DFT results

* CaZnOSe in P63mc, electrons: HSE06 + SOC (S²σ/τ)_max at T = 300 K 1.9 ×10¹⁰ W/(m K² s), (S²σ/τ)_max at T = 600 K 5.3 ×10¹⁰ W/(m K² s), (S²σ/τ)_max at T = 900 K 9.5 ×10¹⁰ W/(m K² s)
* aluminum sulfide in R-3c, holes: r²SCAN + SOC (S²σ/τ)_max at T = 300 K 16 ×10¹⁰ W/(m K² s), (S²σ/τ)_max at T = 600 K 42 ×10¹⁰ W/(m K² s), (S²σ/τ)_max at T = 900 K 69 ×10¹⁰ W/(m K² s)
* Al4C2SeS in I-4, electrons: HSE06 + SOC (S²σ/τ)_max at T = 300 K 3.0 ×10¹⁰ W/(m K² s), (S²σ/τ)_max at T = 600 K 11 ×10¹⁰ W/(m K² s), (S²σ/τ)_max at T = 900 K 23 ×10¹⁰ W/(m K² s)
* CoGeS in P21/c, electrons: HSE06 + SOC (S²σ/τ)_max at T = 300 K 23 ×10¹⁰ W/(m K² s), (S²σ/τ)_max at T = 600 K 50 ×10¹⁰ W/(m K² s), (S²σ/τ)_max at T = 900 K 72 ×10¹⁰ W/(m K² s)
* rhombohedral boron carbide in R-3m, electrons: r²SCAN + SOC (S²σ/τ)_max at T = 300 K 23 ×10¹⁰ W/(m K² s), (S²σ/τ)_max at T = 600 K 51 ×10¹⁰ W/(m K² s), (S²σ/τ)_max at T = 900 K 67 ×10¹⁰ W/(m K² s)
* BaYAuTe2Se in Cmcm, electrons: HSE06 + SOC (S²σ/τ)_max at T = 300 K 3.8 ×10¹⁰ W/(m K² s), (S²σ/τ)_max at T = 600 K 12 ×10¹⁰ W/(m K² s), (S²σ/τ)_max at T = 900 K 23 ×10¹⁰ W/(m K² s)
* Y5ScN6 in C2/m, holes: HSE06 + SOC max. power factor/τ (Seebeck magnitude ≥ 100 μV/K, T = 300 K) 11 ×10¹⁰ W/(m K² s)
* K3ReO2(CN)4 in P-1, holes: r²SCAN + SOC (remark: The holes are so heavy that they may hop rather than move in bands, which the calculation assumes) (S²σ/τ)_max at T = 300 K 3.2 ×10¹⁰ W/(m K² s), (S²σ/τ)_max at T = 600 K 1.9 ×10¹⁰ W/(m K² s), (S²σ/τ)_max at T = 900 K 1.3 ×10¹⁰ W/(m K² s)